DFT results

crystal & symmetry & case & functional & remark & result \\
\hline
(Na, Y)-codoped w-ZnO with Na on 8.33% and Y on 8.33% of cation sites & - & no applied stress, one SQS realization with cell contents Zn40Na4Y4O48 & HSE06 on r2SCAN+rVV10 geometries & this method missed its lab check & calculated band gap (counting any defect levels) 2.62 eV \\
Si2N2O & - & recoiling O atom, sinoite structure, axes c < b < a, bonded to 2 Si, 200-atom cell at 0 K, kicked about 3° off the line of one of its bonds, towards that neighbour, 3° from pointing at a bonded neighbour, 84° from the c axis, on a line that passes 0.1 Å from the Si atom 1.6 Å ahead & r2SCAN molecular dynamics & this method missed its lab check in oxides; the pseudopotentials are a few % off in the closest collision; a lower window of damage may have been missed; from the kinematics of one head-on collision with a free atom & minimum Xe ion energy to give the threshold recoil (for any lasting damage) 127 eV; minimum electron energy to give the threshold recoil (for any lasting damage) 281 keV \\
polar Pca2₁ phase of HfO2 with 6.25 cat.% Ba and compensating vacancies on 3.12% of O sites & - & (111) film, -2% biaxial strain, one Hf30Ba2O62 SQS, lowest-barrier unconstrained switching path found, 32 f.u. & GGA-PBEsol & not checked against measurements; the path passes a structure below both polar states & switching barrier 15.9 meV per formula unit \\
ordered PbZr0.5Ti0.5O3 & R3m & Sr_Zr & HSE & this charge state isn't settled & distance from the Sr atom to its nearest neighbour, O (charge +2) 2.27 Å; displacement of the Sr atom from the lattice site (charge +2) 0.30 Å; distance from the Sr atom to its nearest neighbour, O (charge -2) 2.28 Å; displacement of the Sr atom from the lattice site (charge -2) 0.07 Å \\